gas-phase reaction LaCp3(py) → LaCp3 + pyridine, py: pyridine by a collision-limit estimate on ωB97M(2)//PBE0-D3(BJ) (remark: not checked against measurements) => log10 of an upper bound on the high-pressure rate constant in s⁻¹ (200 °C) 8.9, log10 of an upper bound on the high-pressure rate constant in s⁻¹ (300 °C) 10.5, log10 of an upper bound on the high-pressure rate constant in s⁻¹ (400 °C) 11.7
gas-phase reaction La(tBu)Cl2 → LaCl2 + tBu by a collision-limit estimate on ωB97M-V//PBE0-D3(BJ) (remark: not checked against measurements) => log10 of an upper bound on the high-pressure rate constant in s⁻¹ (200 °C) -9.0, log10 of an upper bound on the high-pressure rate constant in s⁻¹ (300 °C) -4.1, log10 of an upper bound on the high-pressure rate constant in s⁻¹ (400 °C) -0.6
gas-phase reaction Ru(C2Me2)(CO)4 → Ru(C2Me2)(CO)3 + CO, C2Me2: 2-butyne by a collision-limit estimate on ωB97M-V//PBE0-D3(BJ) (remark: not checked against measurements) => log10 of an upper bound on the high-pressure rate constant in s⁻¹ (200 °C) 8.6, log10 of an upper bound on the high-pressure rate constant in s⁻¹ (300 °C) 10.3, log10 of an upper bound on the high-pressure rate constant in s⁻¹ (400 °C) 11.4
gas-phase reaction Ge2H6 → GeH2(GeH3) + H by a collision-limit estimate on CCSD(T)//PBE0-D3(BJ) (remark: not checked against measurements) => log10 of an upper bound on the high-pressure rate constant in s⁻¹ (200 °C) -20.7, log10 of an upper bound on the high-pressure rate constant in s⁻¹ (300 °C) -14.0, log10 of an upper bound on the high-pressure rate constant in s⁻¹ (400 °C) -9.3